[MACE-MPA-0 (machine-learned potential)] Ga2AsTe (space group P63/mmc): E_form = -0.2 eV/atom
[r²SCAN+D3(BJ)] C11H20N2O3 (space group No. 1) (remark: doubtful: it includes the strain energy of another functional's geometry): E_form = -0.3 eV/atom